First-principles data

Ca4MgAu5 [P4/mmm]; DFT-r2SCAN; mean Bader basin volume (Ca) 13.6 Å³; mean Bader basin volume (Mg) 6.4 Å³; mean Bader basin volume (Au) 32.4 Å³
RuLaB₂ [Cmcm, #63]; DFT-r2SCAN; mean Bader basin volume (La) 21.6 Å³; mean Bader basin volume (Ru) 20.4 Å³; mean Bader basin volume (B) 7.9 Å³
Cu6SnWS8 [P-4m2]; DFT-r2SCAN; mean Bader basin volume (Cu) 13.4 Å³; mean Bader basin volume (Sn) 18.1 Å³; mean Bader basin volume (W) 15.8 Å³; mean Bader basin volume (S) 23.2 Å³
SrRhSn5 [P4/mmm]; DFT-r2SCAN; mean Bader basin volume (Sr) 18.3 Å³; mean Bader basin volume (Rh) 21.0 Å³; mean Bader basin volume (Sn) 27.4 Å³
PtPd₂Sb₄ [C2/m, #12]; DFT-r2SCAN; mean Bader basin volume (Pd) 19.4 Å³; mean Bader basin volume (Pt) 21.6 Å³; mean Bader basin volume (Sb) 23.7 Å³
TlFr₃Cl₄ [P2/c, #13]; r²SCAN+rVV10; mean Bader basin volume (Fr) 44.3 Å³; mean Bader basin volume (Tl) 35.1 Å³; mean Bader basin volume (Cl) 37.8 Å³
MnNdSi₂ [Cmcm, #63]; DFT-r2SCAN; mean Bader basin volume (Nd) 19.5 Å³; mean Bader basin volume (Mn) 13.9 Å³; mean Bader basin volume (Si) 20.3 Å³
HfCdK₂S₄ [P2/m, #10]; DFT-r2SCAN; mean Bader basin volume (K) 20.6 Å³; mean Bader basin volume (Cd) 17.1 Å³; mean Bader basin volume (Hf) 12.6 Å³; mean Bader basin volume (S) 30.0 Å³
CuYCs₂Br₆ [Fm-3m, #225]; r²SCAN+rVV10; mean Bader basin volume (Cs) 37.7 Å³; mean Bader basin volume (Y) 14.6 Å³; mean Bader basin volume (Cu) 13.1 Å³; mean Bader basin volume (Br) 36.3 Å³
ZnRh₃Y₄ [P4/mmm, #123]; DFT-r2SCAN; mean Bader basin volume (Y) 15.2 Å³; mean Bader basin volume (Rh) 27.0 Å³; mean Bader basin volume (Zn) 22.6 Å³
Na2CaPaF8 [I-4m2]; DFT-r2SCAN; mean Bader basin volume (Na) 8.1 Å³; mean Bader basin volume (Ca) 11.4 Å³; mean Bader basin volume (Pa) 16.5 Å³; mean Bader basin volume (F) 15.0 Å³
Al₂NaKH₈ [R-3m, #166]; DFT-r2SCAN; mean Bader basin volume (K) 22.1 Å³; mean Bader basin volume (Na) 9.7 Å³; mean Bader basin volume (Al) 6.0 Å³; mean Bader basin volume (H) 14.9 Å³
SnGaLa₂ [Amm2, #38]; DFT-r2SCAN; mean Bader basin volume (La) 27.2 Å³; mean Bader basin volume (Ga) 30.5 Å³; mean Bader basin volume (Sn) 36.6 Å³
Rb2KScF6 [I4/m]; DFT-r2SCAN; mean Bader basin volume (Rb) 26.8 Å³; mean Bader basin volume (K) 18.2 Å³; mean Bader basin volume (Sc) 8.0 Å³; mean Bader basin volume (F) 16.9 Å³
Nb6PtCu [Pm-3]; DFT-r2SCAN; mean Bader basin volume (Nb) 16.1 Å³; mean Bader basin volume (Pt) 22.9 Å³; mean Bader basin volume (Cu) 16.3 Å³
TiLaSe₃ [Pnma, #62]; DFT-r2SCAN; mean Bader basin volume (La) 21.3 Å³; mean Bader basin volume (Ti) 10.8 Å³; mean Bader basin volume (Se) 28.6 Å³
VSe₂O₆ [P4cc, #103]; r²SCAN+U; mean Bader basin volume (V) 7.3 Å³; mean Bader basin volume (Se) 14.8 Å³; mean Bader basin volume (O) 14.6 Å³
Cr₂Ba₃S₆ [R-3c, #167]; DFT-r2SCAN; mean Bader basin volume (Ba) 25.9 Å³; mean Bader basin volume (Cr) 10.4 Å³; mean Bader basin volume (S) 27.3 Å³
Li₈P₂Se [Immm, #71]; DFT-r2SCAN; mean Bader basin volume (Li) 3.6 Å³; mean Bader basin volume (P) 43.6 Å³; mean Bader basin volume (Se) 42.6 Å³
Cs2LaPuO6 [Fm-3m]; r²SCAN+U; mean Bader basin volume (Cs) 29.4 Å³; mean Bader basin volume (La) 18.9 Å³; mean Bader basin volume (Pu) 13.0 Å³; mean Bader basin volume (O) 14.6 Å³
GaAg₂TlTe₄ [I-4, #82]; r²SCAN+rVV10; mean Bader basin volume (Tl) 29.7 Å³; mean Bader basin volume (Ag) 25.5 Å³; mean Bader basin volume (Ga) 18.3 Å³; mean Bader basin volume (Te) 39.9 Å³
Y2Ga12Al [P4/nbm]; DFT-r2SCAN; mean Bader basin volume (Y) 16.9 Å³; mean Bader basin volume (Ga) 19.9 Å³; mean Bader basin volume (Al) 11.4 Å³
Mg₃EuCs₄F₁₂ [R-3m, #166]; DFT-r2SCAN; mean Bader basin volume (Cs) 33.3 Å³; mean Bader basin volume (Eu) 18.4 Å³; mean Bader basin volume (Mg) 4.5 Å³; mean Bader basin volume (F) 15.6 Å³
C15 Fe₂Lu [Fd-3m, #227]; DFT-r2SCAN; mean Bader basin volume (Lu) 14.6 Å³; mean Bader basin volume (Fe) 16.2 Å³